When cubic RuSe$_{2}$(100) contacted by tetragonal CuAl$_{2}$(110) is calculated with r2SCAN+rVV10 with HSE06 band edges (remark: this method failed a lab check: a barrier's change between two metals on one substrate), the n-type SBH is -0.13 eV and the p-type SBH is 1.35 eV.
We ran r2SCAN+rVV10 on face-centered cubic Pd(100) deposited on cubic TaN(100) and found that its work per unit area to separate the interface into two free surfaces is 3.61 J/m², its smallest cross-interface atomic separation is 2.34 Å and its ΔΦ (Pd relative to TaN) is 2.13 eV.
We ran a dielectric-dependent hybrid with spin–orbit coupling on the junction between LaScO$_{3}$ and K$_{0.5}$Na$_{0.5}$TaO$_{3}$ on LaScO$_{3}$(001) and found that its VBO (LaScO$_{3}$ relative to K$_{0.5}$Na$_{0.5}$TaO$_{3}$) is -0.038 eV, its theoretical band gap of LaScO$_{3}$ is 6.168 eV and its theoretical band gap of K$_{0.5}$Na$_{0.5}$TaO$_{3}$ is 3.724 eV.
When orthorhombic Bi$_{2}$TeO$_{6}$(010) contacted by tetragonal TaAs(001) is calculated with r2SCAN+rVV10 with HSE06 band edges (remark: this method failed a lab check: a barrier's change between two metals on one substrate), the n-type SBH is 0.19 eV and the p-type SBH is 2.77 eV.
We ran r2SCAN+rVV10 on tetragonal ZrH$_{2}$(101) deposited on cubic BAs(111)B (remark: this method failed a lab check: work of separation) and found that its work per unit area to separate the interface into two free surfaces is 2.29 J/m².
When monoclinic As$_{2}$Se$_{3}$(010) deposited on tetragonal InGaAs$_{2}$(100) [zincblende (110)] is calculated with r2SCAN+rVV10, the work per unit area to separate the interface into two free surfaces is 0.43 J/m², the smallest cross-interface atomic separation is 2.97 Å and the interface dipole is -0.28 eV.
We ran r2SCAN with HSE06 band edges on HfOs on 4H-SiC(0001) (remark: this method failed its lab check) and found that its n-type SBH is 1.88 eV and its p-type SBH is 1.26 eV.
When Pm-3m HoRh(110) on Fd-3m Mg2GeO4(110) is calculated with r2SCAN+rVV10, the smallest cross-interface atomic separation is 2.20 Å and the interface dipole is -0.66 eV.